{"compound": "MoS3Se3W2", "space_group": "Cm", "method": "PBE+D3(BJ)", "hole mass (harmonic mean over directions) [m_e]": 0.755}